Compound; Symmetry; Case; Method; Result
ordered NbAs0.25P0.75; No. 5; -; r2SCAN meta-GGA; "minimum first-shell coordination distance d_min of P 2.533 Å; maximum first-shell bond length around phosphorus 2.574 Å"
Be2 Se5 Zn3; No. 160; -; MACE-MPA-0 (machine-learned potential); volume per atom 21.2 A^3/atom
Ag1 Cu4 La1; No. 216; -; r2SCAN meta-GGA; "D(E) averaged from about 0.2 eV below to about 0.2 eV above E_F 0.511 states/eV per atom; Drude plasma energy ħω_p averaged over directions 3.512 eV; direction-averaged ρλ 19.23 10⁻¹⁶ Ω m²"
NiAs-type niobium monosulfide; -; uniaxial strain ε = -1% along [1-100]; mBEEF; "D(E) averaged from about 0.2 eV below to about 0.2 eV above E_F 0.627 states/eV per atom; Fermi velocity averaged over the Fermi surface 5.568 10⁵ m/s; energy relative to the unstrained structure 0.861 meV atom⁻¹; uniaxial tensile stress (negative in compression) -1.679 GPa"